| Compound | Space group | System | experimental value | Functional | Result |
|---|---|---|---|---|---|
| langbeinite (K₂Mg₂(SO₄)₃) | - | - | density = 2.83 g/cm³ (langbeinite) | r2SCAN meta-GGA | theoretical density 2.82 g/cm^3; energy relative to competing phases -28 meV per atom; E_coh per atom 4.65 eV atom⁻¹ |
| TiBeB4 | Immm | - | - | r2SCAN meta-GGA | theoretical density 3.41 g/cm^3; energy relative to competing phases 243 meV per atom; E_coh per atom 5.89 eV atom⁻¹; N(EF) 0.23 per eV per atom |
| PbF2 | Fm-3m | - | density = 7.79 g/cm³ (fluorite, 300 K, X-ray density); PbF2 (phase not stated): cohesive energy = 244.2 kcal/mol (experimental atomization energy per formula unit) | r2SCAN meta-GGA | theoretical density 7.85 g/cm^3; E_coh per atom 4.08 eV atom⁻¹ |
| Lu₂NiIr | Fm3̄m | - | - | DFT (PBEsol) | theoretical density 14.05 g/cm^3; N(EF) 0.50 per eV per atom |
| GdScIr₂H₄ | Amm2 | - | - | r2SCAN meta-GGA | theoretical density 10.64 g/cm^3; E_coh per atom 4.64 eV atom⁻¹; N(EF) 0.071 per eV per atom |
| Ba₂Bi | R3̄m | nonmagnetic calculation | - | r2SCAN+rVV10 | theoretical density 4.34 g/cm^3; E_coh per atom 3.16 eV atom⁻¹; N(EF) 0.697 per eV per atom |
| T′-La2PdO4 | I4/mmm | - | density = 7.177 g/cm³ (powder, X-ray) | r2SCAN meta-GGA | theoretical density 7.11 g/cm^3; N(EF) 0.41 per eV per atom |
| KH₃F₄ | R3 | - | - | r2SCAN meta-GGA | theoretical density 1.60 g/cm^3 |
| Al2Si3C3N2 | R3m | - | - | r2SCAN meta-GGA | theoretical density 3.24 g/cm^3; E_coh per atom 6.16 eV atom⁻¹ |
| pyrite-type RuS₂ | - | - | density = 6.23 g/cm³ (laurite, calculated from X-ray cell), cohesive energy = 4.88 eV per atom | r2SCAN meta-GGA | theoretical density 6.14 g/cm^3; energy relative to competing phases -413 meV per atom; E_coh per atom 4.77 eV atom⁻¹ |
| CaTh₂S₃ | I4/mmm | - | - | r2SCAN+rVV10 | theoretical density 7.21 g/cm^3; energy relative to competing phases 45 meV per atom; E_coh per atom 6.19 eV atom⁻¹; N(EF) 0.51 per eV per atom |
| Ca(OH)F | P2₁3 | - | - | r2SCAN meta-GGA | theoretical density 2.75 g/cm^3; energy relative to competing phases 31 meV per atom; E_coh per atom 4.86 eV atom⁻¹ |
| GeBr2 | R-3m | - | - | r2SCAN+D4 | theoretical density 4.32 g/cm^3; energy relative to competing phases 28 meV per atom |
| BaSm₂O₄ | Pnma | - | - | r2SCAN meta-GGA | theoretical density 7.19 g/cm^3; energy relative to competing phases -27 meV per atom |
| TiP2Se2S4 | Fdd2 | - | - | r2SCAN+rVV10 | theoretical density 2.80 g/cm^3; energy relative to competing phases 6 meV per atom; E_coh per atom 3.92 eV atom⁻¹ |
| Fe₃GaTe₂ | P6₃/mmc | - | - | r2SCAN+rVV10 | theoretical density 6.90 g/cm^3; energy relative to competing phases 78 meV per atom; E_coh per atom 3.90 eV atom⁻¹; N(EF) 0.59 per eV per atom |